Calculated properties

triclinic VO2 (vanadium(IV) oxide) in P-1, triclinic, (1 0 0) facet, 9.2 Å thick
functional: HSE
IP: 7.71 eV

tetragonal Pt3Ni(1 0 0) in I4/mmm, tetragonal, 7.7 Å thick
functional: GGA-PBEsol
γ_surf: 2.29 J/m²

monoclinic TiVSi4(0 0 1) in C2/m, monoclinic, 7.1 Å thick
functional: SevenNet-l3i5 (machine-learned potential)
γ_surf: 1.73 J/m²

monoclinic In3AlP3Sb in Pm, monoclinic, neutral aluminum-on-indium antisite defect (next to 4 P), 32 atoms per supercell, pure elements as reference
functional: HSE
remark: doubtful: it includes the strain energy of another functional's geometry
formation energy E_f: -0.30 eV

CdInPSe, slab cut parallel to the (11-20) plane, film thickness ~8 Å, plane indexed on the ordered lattice
functional: GGA-PBEsol
electron affinity: 4.17 eV

LaPt2Al3 in P6/mmm, neutral Pt-on-Al antisite, 36-atom cell, from the pure elements
functional: MACE-MPA-0 (machine-learned potential)
formation energy E_f: -0.53 eV

hexagonal Ti2PtPdGa2 in P-6m2, hexagonal, mercury at the gallium position (next to 3 Pd, 2 Pt and 6 Ti), 25% Hg doping
functional: SCAN+rVV10
mean density of states in a window of roughly ±0.4 eV centred on E_F: 0.584 states/eV per atom

rhombohedral LaScSe2(11-20) in R-3m, rhombohedral, 7.9 Å thick
functional: r²SCAN
WF: 2.66 eV

CaPd4In2, slab cut parallel to the (100) plane, ≈8-Å-thick layer with the outermost In substituted by Ga, indices in the ordered crystal's lattice basis
functional: GGA-PBEsol
computed band gap: 0.00 eV

rhombohedral PdRhSe3 in R-3, rhombohedral
functional: PET-OMAD-S (machine-learned potential)
elastic constant C44: 41.34 GPa
Poisson's ratio (Voigt–Reuss–Hill average): 0.372
longitudinal wave velocity of the polycrystalline aggregate: 4.501 km s⁻¹
transverse wave speed c_T in a polycrystalline solid: 2.031 km s⁻¹
Debye temperature from elastic constants: 255.1 K

Cu2GeSe3 in Cmc21, (110) surface, 11.7 Å film
functional: HSE
IP: 5.59 eV

In2B2As3Sb in P1
functional: MS2
volume per atom: 20.9 Å³/atom

tetragonal Fe4Zn3(0 0 1) in I4/mmm, tetragonal, 10.0 Å thick
functional: r²SCAN
remark: doubtful
WF: 4.19 eV

orthorhombic Pb2SBr2 in Cmcm, orthorhombic
functional: mBEEF
remark: doubtful: it includes the strain energy of another functional's geometry
heat of formation: -0.85 eV/atom

FeZn2 in I4/mmm, (110) surface, 7.3 Å film
functional: r²SCAN
γ_surf: 1.54 J/m²

Cs5CuSb2 in R-3m, (11-20) surface, 9.5 Å film
functional: r²SCAN
IP: 2.08 eV